First-principles data

crystal & symmetry & case & functional & remark & result \\
\hline
Ta_Co defect 0.1 Å beneath the Co/Si-terminated (100) surface of CoSi & - & - & rev-vdW-DF2 & this method missed its lab check on pure metals; the clean slab may be magnetic & substitution energy ΔE_sub (Ta source: solid Ta, Co sink: bulk ferromagnetic Co) 1.63 eV \\
gas-phase protolysis MoO2Br2 + (CH3)2NNH2 → MoO2(CH3N(CH3)NH)Br + HBr & - & - & r2SCAN-D4//ωB97X-D3(BJ) & the same calculation in ωB97M-V missed its lab check on activation energies; the saddle lies below the separated products & activation enthalpy at 298 K relative to the separated reactants on the singlet surface -1.6 kJ/mol \\
Ir(111) slab with a p(2×2) array of O adatoms in threefold fcc positions (¼ monolayer) & - & surface Ir atom (bonded to H and 9 Ir; 1.2 Å below the adsorbate-free surface's top heavy atom) beside intact adsorbed SiH2Cl2, coverage 0.98 per nm² & r2SCAN ΔSCF on r2SCAN+rVV10 geometries & its lab check passed, but had no case like this; at best metastable, as a reacted form is lower & Ir 4f7/2 core-electron binding energy (CEBE) from E_F on a scale anchored to one measured line 60.33 eV; E_B(Ir 4f7/2) − E_B(substrate Ir 4f7/2) -0.47 eV; Ir 4f7/2 core-level shift excluding final-state screening, relative to the same line of the substrate -0.53 eV; final-state component of the Ir 4f7/2 CLS (referenced to the substrate line) 0.06 eV \\
gaseous IrMe(CO)2 & - & name: dicarbonyl(methyl)iridium & r2SCAN-D4//ωB97X-D3(BJ) & not checked against measurements & vertical ionization potential 8.74 eV; adiabatic ionization energy 8.27 eV; vertical EA 1.41 eV; EA (adiabatic) 1.78 eV; anion vertical detachment energy 2.07 eV \\
α-cristobalite SiO2(101) surface with 4.9 single silanols/nm² & - & etch step (*O)3Si(OH) + HCOOH(g) → (*O)2Si(OCHO)(OH) + *OH (HCOOH breaking the Si-O back bond), 1.63 nm² cell & r2SCAN+rVV10 & - & vacuum-aligned HOMO level of the starting slab -8.31 eV; slab LUMO energy vs. vacuum before the reaction step -1.59 eV; μ_⊥(TS) − μ_⊥(initial surface) per cell, positive toward the vacuum 0.14 e Å \\
electron-induced loss of a singly charged chlorine cation from gas-phase GeH2FCl leaving neutral GeH2F and 2 free electrons & - & - & CCSD(T)//ωB97X-D3(BJ) & not checked against measurements & thermochemical reaction threshold ΔE(0 K) 17.11 eV \\
shorted PbTiO3 FeCAP (P4mm phase, (001) orientation) with SrO-terminated SrVO3(001) on both sides & - & 17 cation planes thick, ending in TiO2, cubic perovskite SrVO3 strained to fit the film, abrupt single-domain model, planes counted from the interface that the polarization points away from & r2SCAN+rVV10 & not checked against measurements & out-of-plane polar shift between the cation and anion sublattices at cation layer 1 0.28 Å; out-of-plane polar shift between the cation and anion sublattices at cation layer 2 0.29 Å; out-of-plane polar shift between the cation and anion sublattices at cation layer 3 0.24 Å; out-of-plane polar shift between the cation and anion sublattices at cation layer 4 0.30 Å; out-of-plane polar shift between the cation and anion sublattices at cation layer 5 0.24 Å; out-of-plane polar shift between the cation and anion sublattices at cation layer 6 0.30 Å \\
isolated Ti adatom on Ru(0001) & - & - & r2SCAN+rVV10 & the program warned about an electronic state & nearest Ru neighbor distance in the transition-state geometry of the most favorable hop 2.29 Å; height above the topmost atom of the clean surface at the saddle point of the lowest-barrier hop 1.79 Å; Bader charge at the saddle point for the most favorable hop 1.12 e; Hirshfeld spin moment (absolute value) of the diffusing adatom at the top of the lowest hopping barrier 0.00 μ_B \\
bare TiN(100) & - & - & r2SCAN+rVV10 & - & E_vac − E_F 2.79 eV \\
gas-phase reaction Al(NEt2)3 + H2O → Al(NEt2)2(OH) + HNEt2 & - & - & ωB97M(2)//PBE0-D3(BJ) & not checked against measurements & ΔH_rxn at 298 K -53.4 kJ/mol \\
TiSi2 & Cmcm & interstitial P & LAK + defect scattering theory & not checked against measurements; a host atom left its site as it relaxed; another form has nearly the same energy & average residual resistivity per at.% over crystal directions, dilute limit 70.7 μΩ cm per at.% \\
zinc-blende Ge0.5Si0.5 & F-43m & Ga-on-Ge substitution (GaGe), ordered model, charge -1, no free-carrier scattering, 1e20 defects/cm³ & PBEsol (partly with r2SCAN force constants) + T-matrix and Boltzmann transport & the same calculation in r2SCAN missed its lab check on dopants that give free carriers; the real, disordered material conducts heat much less well & reduction in lattice thermal conductivity at 300 K 9.1 %; thermal resistivity increment ΔW (300 K) 0.92 m K/kW \\
Mo & Im-3m & He migration by the interstitial mechanism, path: the lowest for long-range travel & DFT (r2SCAN) & - & E_m 0.07 eV \\
porous organosilica glass (SiCOH) with Me/Si = 2/3 (simulation cell: Si27C18O45H54) & - & reaction Si-O + HBr → Si-Br + H-O of one molecule with one Si-O bond, lowest found in a search over such bonds & rev-vdW-DF2 on r2SCAN+rVV10 geometries & the same calculation in r2SCAN+rVV10 missed its lab check on reaction energies; the glass is a bond-switching model & ΔE_rxn (vs. free molecule + empty glass, negative = favourable) -0.21 eV \\
InGaZnO4 in the amorphous state & - & In atom (bonded to 6 O; 3.75 Å from the defect) at an O vacancy holding one H (charge -1; as H on metal; the missing O was bonded to 3 In and 1 Ga; nearest metals In at 1.6 Å, In at 1.8 Å, In at 2.2 Å, Zn at 3.5 Å and Ga at 3.6 Å) & DFT (r2SCAN) & not checked against measurements; a learned potential made the glass; metals trap two of the electrons, and in HSE06 such forms are almost never as stable as charge +1; without the cell's charged background, about 0.2 eV higher per unit of positive charge; with the core hole its sign may differ & initial-state ΔBE(In 1s) vs. the In mean in the defect-free film -0.06 eV; ΔE_B(In 1s, initial state) with respect to the same site in the defect-free cell 0.04 eV \\
La2Si2O7 in the amorphous state & - & reaction Si-O + H2O → Si-OH + H-O of one molecule with one Si-O bond, at one 1.59 Å bond picked for a low transition state, with the attacked Si bonded to 4 O, and the leaving O to 1 Si and 2 La at angles of 105° and 141° to the bond & PBE0-D3(BJ) on r2SCAN+rVV10 geometries & barely checked against measurements; a learned potential made the glass; other bonds change too; probably about 0.2 eV too low, to judge by coupled cluster on molecules; the search is unsure in glasses with a metal; the attacked bond doesn't fully break; a higher saddle may lie on the way & ΔE‡ (relative to the separated gas molecule and glass) 0.18 eV \\
amorphous Al2O3 sandwiched between TiN(001) electrodes with 5.2 additional O atoms/nm² & - & Al atom (bonded to 1 H at 1.68 Å and 3 O at 1.74 to 1.80 Å; bonded to the added H; 2.8 Å into the amorphous Al2O3 from the electrode's outer plane) at H on O's site (1.8 Å into the amorphous Al2O3 from the electrode's outer plane) in a stack & r2SCAN ΔSCF & atoms' shifts narrowly missed their lab check; one small model of the interface; the stack has a lower, rebuilt form; the shift's zero is unsure by a few tenths of an eV; the frozen core made Al's shifts 12% off in test molecules & Al 2p XPS peak shift toward higher binding energy relative to the mean line of defect-free a-Al2O3 at 3–5.5 Å from the metal -0.10 eV \\
gaseous Co(OH) & - & name: hydroxocobalt & B2GP-PLYP-D3(BJ)//ωB97X-D3(BJ) & not checked against measurements & adiabatic ionization energy 7.81 eV; vertical EA 1.19 eV; EA (adiabatic) 1.26 eV; anion vertical detachment energy 1.35 eV \\
perovskite CaTiO3 with 1 Ti replaced by Hf in a supercell of 8 formula units & - & stress-free, space group P1, pseudocubic axes a ≤ b ≤ c, single domain at 0 K and fixed strain & DFT-PBEsol & the same calculation in r2SCAN+rVV10 missed its lab check; functionals disagree on how polar it is; the cell is polar, so this may be a frozen ferroelectric's response; r2SCAN+rVV10 overestimates undoped CaTiO3's permittivity & large-signal permittivity along a over ±1 MV/cm 174; P(1 MV/cm) − P(0) along a in the stiffer sense 14.88 μC cm⁻²; energy storage density at 1 MV/cm along the a axis, in the stiffer sense 5.68 J/cm³; a-axis polarisation induced by a field of 1 MV/cm in the more polarisable sense 15.84 μC cm⁻²; volumetric energy density on charging to 1 MV cm⁻¹ in the dielectrically softer sense along a 5.64 J/cm³ \\
SiH(NMe2)3 adsorbed on chlorinated monoclinic HfO2(-111), with 2.3 terminal Cl and 6.9 bridging Cl per nm² & - & coverage 0.76 per nm², intact & r2SCAN+rVV10 & - & nearest nonbonded approach of adsorbate H to surface Hf 3.29 Å; maximum change in Si–N bond length upon adsorption -0.010 Å \\
rhombohedral Sb2Te3 & R-3m & interstitial C, in the growth that favours it most, with chemical potentials relative to the elements of 0 eV for C & r2SCAN+rVV10 with HSE06 band edges + a hydrogenic model with r2SCAN's band mass & an unsure finite-size correction; a lower state may be missing; not checked against measurements & E_form at the VBM (q = 0) 3.79 eV; E_form at the VBM (q = -1) 3.79 eV \\
monoclinic arsenic(III) telluride & - & H at an interstitial site (H(i)) & hybrid DFT (HSE06) & a lower state may be missing; this method missed its lab check & maximum stable charge state 1 e; lower limit of the stable charge states -1 e \\
sinoite (disilicon dinitride oxide) & - & Pd at an interstitial site (Pd(i)), in the growth that favours it most, with chemical potentials relative to the elements of -0.25 eV for Pd & r2SCAN with HSE06 band edges & a lower state may be missing; not checked against measurements & E_form at the VBM (q = +1) 0.66 eV; E_form at the VBM (q = 0) 3.20 eV; E_form at the VBM (q = -1) 8.70 eV; E_form at the VBM (q = -2) 13.74 eV; formation energy ΔE_f with the Fermi level at the center of the bandgap 3.20 eV \\
the reaction H2* + F* → HF* + H* on Rh(111) & - & - & RPBE//rev-vdW-DF2 & not checked against measurements & surface reaction energy ΔE, each adsorbate in its own cell -0.66 eV \\